Calculated properties

We ran r²SCAN on SrLaRu₂Pb₂ in P4mm, #99 (with the lattice vectors of SrLaRu₂Ge₂) and found that its mean distance to the nearest neighbour is 2.813 Å and its mean distance from the Pb site to its 4 nearest neighbours is 2.681 Å. When V2AlN in P63/mmc (on the lattice of Ti2AlN) is calculated with r²SCAN, the mean distance to the nearest neighbour is 2.248 Å and the mean distance from the V site to its 3 nearest neighbours is 2.037 Å. When Sn₇STe₆ in C2/m, #12 (with the lattice vectors of Pb₇STe₆) is calculated with r²SCAN, the mean distance to the nearest neighbour is 3.103 Å and the mean distance from the Sn site to its 6 nearest neighbours is 3.232 Å. We ran HSE06 on NaP₃O₈ in C2/m, #12 (uniaxial ε_[001] = -3%, ε_⊥ = 0) and found that its mean distance to the nearest neighbour is 1.597 Å, its shortest distance from P to its first shell of neighbours is 1.460 Å and its longest distance from P to its first shell of neighbours is 1.693 Å. When YAgSeTe in R3̄m, #166 (with the lattice vectors of LaAgSeTe) is calculated with PBEsol, the mean distance to the nearest neighbour is 2.835 Å and the mean distance from the Y site to its 7 nearest neighbours is 3.083 Å. We ran PBEsol on ordered Cd₀.₅Zn₀.₅Se in P3m1, #156 (biaxially strained by -3.6% in the (0001) plane, cell otherwise fixed) and found that its mean distance to the nearest neighbour is 2.439 Å, its shortest distance from Zn to its first shell of neighbours is 2.391 Å and its longest distance from Zn to its first shell of neighbours is 2.422 Å. When Y₃C₂ in R3̄m, #166 (with the lattice vectors of Y₃O₂) is calculated with r²SCAN, the mean distance to the nearest neighbour is 2.361 Å and the mean distance from the C site to its 6 nearest neighbours is 2.425 Å. When FeNi₅ in Cmmm, #65 (uniaxial ε_[001] = +4.5%, ε_⊥ = 0) is calculated with PBEsol, the mean distance to the nearest neighbour is 2.444 Å, the shortest distance from Fe to its first shell of neighbours is 2.438 Å and the longest distance from Fe to its first shell of neighbours is 2.520 Å.